First-principles data

ZnF2 (110), reaction Zn* + N2H4(g) → Zn(N2H4)* at a top Zn atom (originally bonded to 5 F), 1.65 nm² cell | rev-vdW-DF2//r²SCAN+rVV10 (remark: not checked against measurements) | reaction energy of ligand uptake: -2.10 eV
α-AlF3 (01-12) surface with one additional AlF3 unit on it, reaction Al(THF)* + THF(g) → Al(THF)2* at the added Al atom (originally bonded to 5 F), 1.92 nm² cell | HSE06-D3(BJ)//r²SCAN+rVV10 (remark: not checked against measurements; a state may be metastable) | reaction energy of ligand uptake: -1.59 eV
SnF4 (001), reaction SnBr2* + F* + HBr(g) → SnBr3* + HF(g) at a top Sn atom (originally bonded to 6 F), 1.65 nm² cell | ωB97M-V//r²SCAN+rVV10 (remark: not checked against measurements; a state may be metastable) | reaction energy of ligand uptake: 0.40 eV
ZrF4 (β polymorph), (-111) surface, reaction ZrI* + F* + HI(g) → ZrI2* + HF(g) at a top Zr atom (originally bonded to 6 F), 1.80 nm² cell | r²SCAN+rVV10 (remark: not checked against measurements) | reaction energy of ligand uptake: 0.82 eV